[harmonic transition-state theory on rev-vdW-DF2] Si2H6* → 2 SiH3* on F-precovered Mo(321) (10.8 F/nm²), cell cross-section 1.11 nm^2 (remark: this method missed its lab check on clean surfaces' barriers; an adsorbate has partly split; an adsorbed state may be short-lived; it may split as it lands; the layer rearranges into a higher form than its reference, and a lower one may exist; the barrier may be too low, as DFT didn't follow the whole path): log10 of the forward rate constant in s⁻¹ (200 °C) = 5.2, log10 of the forward rate constant in s⁻¹ (300 °C) = 6.5, log10 of the forward rate constant in s⁻¹ (400 °C) = 7.5
[harmonic transition-state theory on r2SCAN+rVV10//rev-vdW-DF2] reaction Al(N(CH3)2)2(Cp)* → Al(N(CH3)2)2* + (Cp)* on Al-terminated D023-ZrAl3(110) (remark: the same calculation in rev-vdW-DF2 missed its lab check on barriers): log10 of the forward rate constant in s⁻¹ (200 °C) = 7.5, log10 of the forward rate constant in s⁻¹ (300 °C) = 8.4, log10 of the forward rate constant in s⁻¹ (400 °C) = 9.1, log10 of the backward rate constant in s⁻¹ (300 °C, per site at unit coverages) = 5.3, log10 of the reaction probability per collision from the gas (300 °C) = 0.0
[harmonic transition-state theory on optB88-vdW//rev-vdW-DF2] reaction Ir(EtCp)(cod)* → Ir(cyclo[C(CHCH3)CHCHCHCH])(cod)* + H* on Ir(211) precovered with 1.1 (EtCp) per nm², 1.82 nm² cell, cod: 1,5-cyclooctadiene (remark: the same calculation in rev-vdW-DF2 missed its lab check on clean surfaces' barriers; the layer rearranges into a higher form than its reference, and a lower one may exist; an adsorbate's ring lies on the surface, and has nearly left its metal; the search may have missed a lower arrangement of the layer; may be too fast, as any rise to the separated fragments isn't counted): log10 of the forward rate constant in s⁻¹ (200 °C) = 5.3, log10 of the forward rate constant in s⁻¹ (300 °C) = 6.7, log10 of the forward rate constant in s⁻¹ (400 °C) = 7.7
[harmonic transition-state theory on RPBE//rev-vdW-DF2] *Al(C2H5)2 + *RuCl2(CO)3 → *Al(C2H5)2Cl + *RuCl(CO)3 on the mixed Al/Ru-terminated RuAl(110) surface (remark: a much lower path may exist; only an estimate, as no saddle converged): log10 of the forward rate constant in s⁻¹ (200 °C, per site at unit coverages) = -1.8, log10 of the forward rate constant in s⁻¹ (300 °C, per site at unit coverages) = 0.7, log10 of the forward rate constant in s⁻¹ (400 °C, per site at unit coverages) = 2.5, log10 of the backward rate constant in s⁻¹ (300 °C, per site at unit coverages) = -1.9
[harmonic transition-state theory on r2SCAN+rVV10//rev-vdW-DF2] the reaction Si2H6* → 2 SiH3* on Ni-terminated δ-Ni2Si(100) (axes b < a < c) precovered with 2.9 CH2CHCH2 per nm², 1.05 nm² cell (remark: the same calculation in rev-vdW-DF2 missed its lab check on clean surfaces' barriers; the layer rearranges into a higher form than its reference, and a lower one may exist; it may split as it lands; only an estimate, as no saddle converged): log10 of the forward rate constant in s⁻¹ (200 °C) = 5.6, log10 of the forward rate constant in s⁻¹ (300 °C) = 7.0, log10 of the forward rate constant in s⁻¹ (400 °C) = 7.9
[harmonic transition-state theory on r2SCAN+rVV10//rev-vdW-DF2] MoCl4* → MoCl3* + Cl* on the Mo/Si-terminated (110) surface of tetragonal MoSi2 (remark: the same calculation in rev-vdW-DF2 missed its lab check on barriers): log10 of the forward rate constant in s⁻¹ (200 °C) = 7.0, log10 of the forward rate constant in s⁻¹ (300 °C) = 8.1, log10 of the forward rate constant in s⁻¹ (400 °C) = 8.8, log10 of the backward rate constant in s⁻¹ (300 °C, per site at unit coverages) = 9.9, log10 of the reaction probability per collision from the gas (300 °C) = 0.0
[harmonic transition-state theory on optB88-vdW//rev-vdW-DF2] the reaction O2* → 2 O* on Rh(111) precovered with 1.3 hfac per nm², 1.57 nm² cell, hfac: hexafluoroacetylacetonate (remark: the same calculation in rev-vdW-DF2 missed its lab check on clean surfaces' barriers): log10 of the forward rate constant in s⁻¹ (200 °C) = 11.6, log10 of the forward rate constant in s⁻¹ (300 °C) = 11.9, log10 of the forward rate constant in s⁻¹ (400 °C) = 12.0, log10 of the backward rate constant in s⁻¹ (300 °C, per site at unit coverages) = -10.6
[harmonic transition-state theory on r2SCAN+rVV10//rev-vdW-DF2] reaction Ru(MeCp)2* → Ru(cyclo[C(CH2)CHCHCHCH])(MeCp)* + H* on Ru(0001) precovered with 7.5 NH per nm², cell cross-section 1.59 nm^2 (remark: the same calculation in rev-vdW-DF2 missed its lab check on clean surfaces' barriers; the layer has a lower arrangement that the search missed; may be too fast, as any rise to the separated fragments isn't counted): log10 of the forward rate constant in s⁻¹ (200 °C) = 5.7, log10 of the forward rate constant in s⁻¹ (300 °C) = 7.0, log10 of the forward rate constant in s⁻¹ (400 °C) = 7.9
[harmonic transition-state theory on r2SCAN+rVV10//rev-vdW-DF2] the reaction HF* → F* + H* on Si-terminated Mo3Si(110) precovered with 8.9 F per nm², 1.35 nm² cell (remark: the same calculation in rev-vdW-DF2 missed its lab check on clean surfaces' barriers; the surface itself rearranges): log10 of the forward rate constant in s⁻¹ (200 °C) = 4.8, log10 of the forward rate constant in s⁻¹ (300 °C) = 6.3, log10 of the forward rate constant in s⁻¹ (400 °C) = 7.3, log10 of the backward rate constant in s⁻¹ (300 °C, per site at unit coverages) = 1.0
[harmonic transition-state theory on optB88-vdW//rev-vdW-DF2] reaction Sc(Me-amd)3* → Sc(CH3NC(CH3)NCH2)(Me-amd)2* + H* on Al/Sc-terminated Al3Sc(111) precovered with 2.5 CH3CH(CH2)CH3 per nm², 2.03 nm² cell, Me-amd: N,N'-dimethylacetamidinate (remark: the same calculation in rev-vdW-DF2 missed its lab check on clean surfaces' barriers; may be too fast, as any rise to the separated fragments isn't counted): log10 of the forward rate constant in s⁻¹ (200 °C) = 4.8, log10 of the forward rate constant in s⁻¹ (300 °C) = 6.3, log10 of the forward rate constant in s⁻¹ (400 °C) = 7.4, log10 of the reaction probability per collision from the gas (300 °C, if the layer doesn't block it) = 0.0
[harmonic transition-state theory on RPBE//rev-vdW-DF2] the reaction Ni(CH3CH(CH2)CH3)Cl* + H* → NiCl* + CH3CH(CH3)CH3* on Al-terminated NiAl(100): log10 of the forward rate constant in s⁻¹ (200 °C, per site at unit coverages) = 5.0, log10 of the forward rate constant in s⁻¹ (300 °C, per site at unit coverages) = 6.5, log10 of the forward rate constant in s⁻¹ (400 °C, per site at unit coverages) = 7.6, log10 of the backward rate constant in s⁻¹ (300 °C, per site at unit coverages) = 5.5
[harmonic transition-state theory on optB88-vdW//rev-vdW-DF2] the reaction CH3CH(CH3)NC(CH2)NCH(CH2)CH2* → CH3C(CH3)NC(CH2)NCH(CH2)CH2* + H* on Ni/Si-terminated NiSi(010) (axes b < a < c) (remark: the same calculation in rev-vdW-DF2 missed its lab check on barriers): log10 of the forward rate constant in s⁻¹ (200 °C) = 4.0, log10 of the forward rate constant in s⁻¹ (300 °C) = 5.7, log10 of the forward rate constant in s⁻¹ (400 °C) = 7.0, log10 of the backward rate constant in s⁻¹ (300 °C, per site at unit coverages) = 7.6
[harmonic transition-state theory on optB88-vdW//rev-vdW-DF2] reaction Al(CH3CH(CH2)CH3)(Cp)* → Al(Cp)* + CH3CH(CH2)CH3* on Al/Cu-terminated θ-CuAl2(101) (remark: the same calculation in rev-vdW-DF2 missed its lab check on barriers): log10 of the forward rate constant in s⁻¹ (200 °C) = 5.4, log10 of the forward rate constant in s⁻¹ (300 °C) = 6.7, log10 of the forward rate constant in s⁻¹ (400 °C) = 7.5, log10 of the backward rate constant in s⁻¹ (300 °C, per site at unit coverages) = 5.3
[harmonic transition-state theory on optB88-vdW//rev-vdW-DF2] elementary step Si3H8(ads) + F(ads) → SiH3SiH2SiH2(ads) + HF(ads) on C54-TiSi2(111) (Si termination) precovered with 13.2 F nm⁻², cell cross-section 1.36 nm^2 (remark: the same calculation in rev-vdW-DF2 missed its lab check on clean surfaces' barriers; the surface itself rearranges; the layer rearranges into a lower form than its reference; it may split as it lands; the layer has a lower arrangement that the search missed; the barrier may be too high, as the path starts above the reactants' lowest state; the search may have missed a lower arrangement of the layer; may include a further rebuilding of the surface; the layer is metastable; may be too fast, as any rise to the separated fragments isn't counted): log10 of the forward rate constant in s⁻¹ (200 °C, per site at unit coverages) = -16.1, log10 of the forward rate constant in s⁻¹ (300 °C, per site at unit coverages) = -11.2, log10 of the forward rate constant in s⁻¹ (400 °C, per site at unit coverages) = -7.8
[harmonic transition-state theory on optB88-vdW//rev-vdW-DF2] cyclo[CH(CH3)CH2CH2CH2CH2]* splitting into cyclo[C(CH3)CH2CH2CH2CH2]* and H* on Si-terminated HfSi(210) (lattice axes b < c < a) (remark: the same calculation in rev-vdW-DF2 missed its lab check on barriers): log10 of the forward rate constant in s⁻¹ (200 °C) = 1.5, log10 of the forward rate constant in s⁻¹ (300 °C) = 3.4, log10 of the forward rate constant in s⁻¹ (400 °C) = 4.7, log10 of the backward rate constant in s⁻¹ (300 °C, per site at unit coverages) = 8.7, log10 of the reaction probability per collision from the gas (300 °C) = -7.0
[harmonic transition-state theory on RPBE//rev-vdW-DF2] Ta(CH3)(NH3)Cl2* → Ta(CH3)Cl2* + NH3* on the N-terminated ε-TaN(10-11) surface (remark: no saddle was found on the path): log10 of the forward rate constant in s⁻¹ (200 °C) = 7.5, log10 of the forward rate constant in s⁻¹ (300 °C) = 8.6, log10 of the forward rate constant in s⁻¹ (400 °C) = 9.4, log10 of the backward rate constant in s⁻¹ (300 °C, per site at unit coverages) = 1.1
[harmonic transition-state theory on rev-vdW-DF2] SiH* + * → H* + Si* on Pt(111), with * a surface site (remark: this method missed its lab check on barriers): log10 of the forward rate constant in s⁻¹ (200 °C) = 5.2, log10 of the forward rate constant in s⁻¹ (300 °C) = 6.6, log10 of the forward rate constant in s⁻¹ (400 °C) = 7.6, log10 of the backward rate constant in s⁻¹ (300 °C, per site at unit coverages) = 5.8
[harmonic transition-state theory on optB88-vdW//rev-vdW-DF2] surface step WF6* + H* → WF5* + HF* on the Si-terminated (112) surface of tetragonal WSi2 with 7.2 pre-adsorbed H per nm², cell cross-section 1.24 nm^2 (remark: the same calculation in rev-vdW-DF2 missed its lab check on clean surfaces' barriers; the layer rearranges into a higher form than its reference, and a lower one may exist; only an estimate, as no saddle converged; may be too fast, as any rise to the separated fragments isn't counted): log10 of the forward rate constant in s⁻¹ (200 °C, per site at unit coverages) = -12.1, log10 of the forward rate constant in s⁻¹ (300 °C, per site at unit coverages) = -7.3, log10 of the forward rate constant in s⁻¹ (400 °C, per site at unit coverages) = -3.9